Calculated properties

* rock-salt SrO, temperature: 300: hybrid DFT (HSE06) lattice thermal conductivity along the most conductive direction at room temperature from the Boltzmann transport equation with HSE06 11.64 W m⁻¹ K⁻¹, Tr(κ<sub>L</sub>)/3 of the isotope-pure crystal at room temperature from the phonon Boltzmann equation with HSE06 11.68 W m⁻¹ K⁻¹, proportion of heat-carrying phonon scattering due to 4-phonon interactions at room temperature (Peierls-Boltzmann equation, HSE06 hybrid functional) 12.4 %, cutoff MFP giving half of the total lattice thermal conductivity at room temperature by the BTE with the HSE06 hybrid functional 70.2 nm, phonon thermal conductivity along a at room temperature from the BTE with HSE06 force constants 11.64 W m⁻¹ K⁻¹, κ<sub>lat</sub> along the b axis at room temperature from the phonon Boltzmann equation in HSE06 11.64 W m⁻¹ K⁻¹; vs experiment: thermal conductivity = 0.12 W/(cm K) (rocksalt, 298 K)
* Al<sub>2</sub>GaN<sub>3</sub> (space group No. 8): hybrid DFT (HSE06) lattice thermal conductivity along the most conductive direction at room temperature from the Boltzmann transport equation with HSE06 155.13 W m⁻¹ K⁻¹
* SnSc<sub>2</sub>O<sub>5</sub> (space group No. 36): hybrid DFT (HSE06) lattice thermal conductivity along the most conductive direction at room temperature from the Boltzmann transport equation with HSE06 15.59 W m⁻¹ K⁻¹, increase in lattice thermal conductivity on isotopic purification at room temperature (HSE06) 0.83 %
* Gd<sub>2</sub>AsO<sub>5</sub> (space group No. 2), temperature: 300: hybrid DFT (HSE06) (remark: without scattering by spins) lattice thermal conductivity along the most conductive direction at room temperature from the Boltzmann transport equation with HSE06 2.31 W m⁻¹ K⁻¹, Tr(κ<sub>L</sub>)/3 of the isotope-pure crystal at room temperature from the phonon Boltzmann equation with HSE06 1.84 W m⁻¹ K⁻¹, phonon thermal conductivity along a at room temperature from the BTE with HSE06 force constants 1.78 W m⁻¹ K⁻¹, κ<sub>lat</sub> along the b axis at room temperature from the phonon Boltzmann equation in HSE06 2.27 W m⁻¹ K⁻¹, c-axis lattice thermal conductivity at room temperature from the Boltzmann transport equation with HSE06 1.55 W m⁻¹ K⁻¹